Simulation summary

Formula & Space group & Method & Net magnetic moment [μB per atom] \\
\hline
Li2MnS2 & Ibam, No. 72 & r²SCAN & 0.00 \\